Crystal, Space group, System, Functional, Remark, Result
CuSnBiTe3 (copper tin bismuth telluride), "P2_1/m, #11", "(010)-oriented surface, d_slab = 8.5 Å", PET-OMAD-S (machine-learned potential), -, surface energy 0.3 J/m²
CaCu4In8, C2/m, "neutral Cu vacancy, 26-atom cell", LDA, -, N(E) within ~0.4 eV of EF 0.353 states/eV per atom
NbAu4, I4/m, -, PBEsol, -, mean atomic volume 17 A^3/atom
HfNb2Ge (hafnium niobium germanide), -, "(001) thin film, approximately 8 Å thick, indexed in the unit cell of the ordered structure", r2SCAN, -, N(E) within ~0.2 eV of EF 0.888 states/eV per atom
Co2Pt2Cu5 intermetallic, "Imm2, #44", -, mBEEF, -, net spin moment 0.5 μB/atom
cubic pyrochlore calcium pyroniobate, -, "Cr replacing Nb (Cr_Nb), on 1 of 8 sublattice sites", PBE0, -, net μ_spin per cell 1 μB
TiMoS2Se2, P3m1, "Br substituting for S (next to 3 Ti), 1 in 8", HSE06+D3(BJ), doubtful: it includes the strain energy of another functional's geometry, substitutional energy 0.1 eV
CoO8Cl2, R-3, "sheet, 1 layer", HISS, -, net spin moment 0.3 μB/atom
TiCo6Al5 intermetallic, "Cmmm, #65", "(010)-oriented surface, d_slab = 18.1 Å", HSE12, -, workfunction 4.8 eV
YAsTe, "Pnma, #62", "(001)-oriented surface, d_slab = 6.0 Å", PBEsol, -, surface energy 1.1 J/m²
EuZn2Sn2 intermetallic, "P4/nmm, #129", "(100)-oriented surface, d_slab = 6.8 Å", r2SCAN, -, surface energy 0.7 J/m²
Hf2TlC, P63/mmc, "(10-10) surface, 5.7 Å film", PBEsol, -, workfunction 4.0 eV